DFT results

At the transition-state theory on optB88-vdW//r2SCAN+rVV10 level, the reaction Ru(tmm)(CO)3 → Ru(tmm)(CO)2* + CO* (Ru(tmm)(CO)3 = tricarbonyl(trimethylenemethane)ruthenium) at a full inhibitor layer of methanesulfonic acid (bound by MeSO3H → CH3SO3* + ½ H2; 5.4 per nm²), less one molecule per cell, on clean Cu(111) surface (1.48 nm² slab cell, gas phase at 10 Pa) (remark: not checked against measurements; from a constrained structure, not a true saddle; the inhibitors move aside, over an unknown barrier; the reference layer relaxed to a lower form; with estimated vibrations) shows a log10 of the first-order rate constant for reaction of the adsorbed species, in s⁻¹, at 250 °C of -8.7.